Simulation summary

| formula | symmetry | system | method | result |
|---|---|---|---|---|
| AuInNiPd | Pmmm | - | PBEsol+DMFT | maximum dynamically screened moment of a d shell in the paramagnetic state 0.141 μ_B; instantaneous d-shell moment (maximum over sites) 0.987 μ_B; quasi-particle mass in units of the bare band mass 1.475 |
| Fe2RuAl3 | P4/mmm | - | PBEsol+DMFT | maximum dynamically screened moment of a d shell in the paramagnetic state 0.690 μ_B; instantaneous d-shell moment (maximum over sites) 1.778 μ_B; quasi-particle mass in units of the bare band mass 1.759 |
| PtRh2 | P-3m1 | - | PBEsol+DMFT | maximum dynamically screened moment of a d shell in the paramagnetic state 0.177 μ_B; instantaneous d-shell moment (maximum over sites) 1.316 μ_B; quasi-particle mass in units of the bare band mass 1.190 |
| CoFeRhSi | F-43m | uniaxial [001] strain of +2% | PBEsol+DMFT | maximum dynamically screened moment of a d shell in the paramagnetic state 2.684 μ_B; instantaneous d-shell moment (maximum over sites) 2.849 μ_B |
| FePd | I41/amd | biaxially strained by +1% in the (001) plane, cell otherwise fixed | PBEsol+DMFT | maximum dynamically screened moment of a d shell in the paramagnetic state 2.800 μ_B; instantaneous d-shell moment (maximum over sites) 2.930 μ_B |
| MnPt2Ta | Fmmm | - | PBEsol+DMFT | maximum dynamically screened moment of a d shell in the paramagnetic state 3.082 μ_B; instantaneous d-shell moment (maximum over sites) 3.339 μ_B |
| AgCoP | P4/nmm | - | PBEsol+DMFT | maximum dynamically screened moment of a d shell in the paramagnetic state 0.216 μ_B; instantaneous d-shell moment (maximum over sites) 1.389 μ_B; quasi-particle mass in units of the bare band mass 1.284 |
| Ag3AuTi2 | P4mm | in the unit cell of Sc2AuAg3 | PBEsol+DMFT | maximum dynamically screened moment of a d shell in the paramagnetic state 0.695 μ_B; instantaneous d-shell moment (maximum over sites) 1.806 μ_B; quasi-particle mass in units of the bare band mass 1.781 |